Within r2SCAN on r2SCAN+rVV10 geometries, an unsupported 6-cation-layer HfO₂ (111) slab cleaved from the monoclinic P21/c phase (bare, doped with 2 N for O and 1 O vacancy per 49 Å² cell, dopants in the outermost cation layer) (remark: the same calculation in r2SCAN+rVV10 missed its lab check) is found to have a segregation energy from the film's middle (negative if favorable) of -0.595 eV per N.
Within LDA on r2SCAN+rVV10 geometries, an unsupported 6-cation-layer ZrO₂ (111) slab cleaved from the monoclinic P21/c phase (bare, doped with 2 N for O and 1 O vacancy per 49 Å² cell, dopants in the outermost cation layer) (remark: the same calculation in r2SCAN+rVV10 missed its lab check) is found to have a segregation energy from the film's middle (negative if favorable) of -0.572 eV per N.
a free-standing (111) film of 6 cation layers cut from monoclinic (P21/c) Hf0.5Zr0.5O2 (Hf and Zr in alternate planes, bare, doped with 2 N for O and 1 O vacancy per 49 Å² cell, dopants in the second cation layer) was studied in one-shot HSE06 on r2SCAN+rVV10 orbitals and geometries (remark: the same calculation in r2SCAN+rVV10 missed its lab check; includes a lasting rearrangement of the host), where its segregation energy from the film's middle (negative if favorable) equals -0.373 eV per N.